DFT results

| Crystal | System | Method | Remark | Result |
|---|---|---|---|---|
| β-Si<sub>3</sub>N<sub>4</sub> (10-10) with surface densities of 4.5 nm⁻² for NH<sub>2</sub> and 4.5 nm⁻² for NH | surface N atom (bonded to 2 H and Si, and to Hf of the adsorbate; donating an H bond to N; level with the adsorbate-free surface's top heavy atom) beside the adsorbed product of the step N-H* + HfCl4 → N-HfCl3* + HCl, surface coverage 0.76 nm⁻² | r2SCAN+rVV10 | the product may have lower forms | shortest bond length N-H 1.02 Å; longest bond length N-H 1.04 Å; bond length N-Si 1.80 Å; bond length N-Hf (to the adsorbate) 2.25 Å; hydrogen-bond length from H to its acceptor (donated to N) 1.82 Å |
| Pca2₁ HfO<sub>2</sub> with 12.5% Yb on cation sites, compensated by vacancies on 3.12% of O sites | zero stress, one Hf<sub>28</sub>Yb<sub>4</sub>O<sub>62</sub> SQS supercell, coherent switching, oxygen moving across the cation planes, Pbcm pathway | r2SCAN | not checked against measurements | switching barrier 191.9 meV per formula unit; energy of the reversed state relative to the start, with the dopants left in place 18.6 meV per formula unit; spontaneous polarization (half the charge switched along c) 70.4 μC/cm² |
| low-density a-InGaZnO<sub>4</sub> (ρ = 5.24 g/cm³) | Ga atom (bonded to 4 O; 3.78 Å from the defect) at interstitial H (charge +1; as a hydroxyl; nearest metals Zn at 2.4 Å, Zn at 2.4 Å, In at 2.7 Å, In at 2.7 Å and In at 2.7 Å) | HSE06 on r2SCAN geometries | such values missed their lab check; a learned potential made the glass | quadrupole coupling C_Q of ⁷¹Ga 13.8 MHz |
| bare Ru(0001) | C atom (bonded to 3 H and Si; one of 3 alike) of intact adsorbed SiMe3(NEt2), coverage 0.99 per nm² | r2SCAN ΔSCF on r2SCAN+rVV10 geometries | not checked against measurements | initial-state part of the C 1s shift (relative to C bonded to 3 H and Si in gaseous SiMe3(NEt2), after adding the adsorbate-free surface's work function) 1.95 eV |
| anion dissociation (HfCl(NH<sub>2</sub>)<sub>2</sub>⁻ → Hf(NH<sub>2</sub>)<sub>2</sub> + Cl⁻, gas phase) | - | ωB97M-V//ωB97X-D3(BJ) | not checked against measurements; the spin-orbit correction may lower a closed shell slightly too much | dissociation energy at 0 K 2.12 eV |
| product complex of the gas-phase protolysis Mo(CH2CHCH2)Cp(CO)2 + N2H4 → Mo(CH2CHCH2)(NH2NH)(CO)2 + CpH | S = 0 | ωB97X-D3(BJ) | - | entropy at 298 K and 1 bar relative to the separated reactants -169.7 J/(mol K); total Hirshfeld charge on the first reactant's atoms 0.01 e |
| hydrogenated amorphous silicon nitride (SiN:H) with 20% H (modelled as Si44N62H26) | one Kr atom, at one cell's bottleneck, in a ring of 7 Si and 7 N atoms, centred 1.71 Å from the nearest atom of the undisturbed glass, closest contact Kr to H 2.42 Å | rev-vdW-DF2 on r2SCAN+rVV10 geometries | not checked against measurements; the glass is a bond-switching model; bonds of the glass change | barrier to permeation (highest point of the easiest path through the glass, relative to the free gas) 4.06 eV; barrier to diffusion (highest point of the easiest path through the glass, relative to the lowest site) 3.23 eV |
| S in place of one Al atom 2.7 Å below the Al-terminated γ-TiAl(110) surface | indices of the four-atom cell | rev-vdW-DF2 | - | height of S above the clean surface's top atoms -2.58 Å; displacement of S from the lattice site 0.16 Å; distance from S to the nearest Al 2.63 Å; distance from S to the nearest Ti 2.69 Å; Bader charge of S -1.45 e; largest displacement of a host atom 0.12 Å |
| SiF<sub>4</sub> adsorbed on the clean C54 TiSi<sub>2</sub>(001) surface | molecularly adsorbed at 0.64 per nm² | r2SCAN+rVV10 | the thin slab distorts; the surface is metastable, as it has a lower form; a bond of the surface opens | deformation energy of the surface 0.41 eV; deformation energy of the adsorbate 4.03 eV; interaction energy of the deformed adsorbate and surface -5.85 eV; nonlocal dispersion term of the adsorption energy -0.26 eV; zero-point energy change on adsorption -0.02 eV; highest harmonic wavenumber of the adsorbate 933 cm-1 |
| interstitial oxygen in amorphous indium gallium zinc oxide (In:Ga:Zn = 1:1:2) | at a site where it rests at charge 0 as a peroxide ion, with O bonded to Ga at 1.97 Å, Ga at 2.05 Å, and O bonded to Ga at 1.92 Å, Zn at 1.95 Å, Fermi level at the conduction band minimum, against ½O2 | DD-PBE0 | a learned potential made the glass; not checked against measurements, and a related check on crystals missed; one site in one model | formation energy (charge 0) 0.76 eV |
| Si–Ge bond oxidation by peracetic acid in water (SiH<sub>2</sub>(OH)–Ge(SiH<sub>3</sub>)<sub>3</sub> cluster model of SiGe) | alternative to the lowest reaction path found, via single-step oxidation, 3 extra explicit waters, c(etchant) = 1 mol/L | r2SCAN-D4/SMD//B3LYP-D4 | this method missed its lab check; ωB97M-V's barriers for Ge and SiGe are far above those from measured etch rates | Gibbs energy barrier at 25 °C (largest rise from the reactants or any minimum reached first) 60.2 kJ/mol |
| m-phase ZrO<sub>2</sub>(010) film between TiN(001) contacts with 5.5 added oxygen atoms per square nanometer | model's 34 N atoms bonded to six Ti in the electrode in a stack | PBEsol on r2SCAN geometries | atoms' shifts narrowly missed their lab check; one small model of the interface | mean initial-state N 1s binding-energy shift (relative to the mean line inside the electrode) -0.11 eV; lowest initial-state N 1s binding-energy shift (relative to the mean line inside the electrode) -0.34 eV; highest initial-state N 1s binding-energy shift (relative to the mean line inside the electrode) 0.03 eV |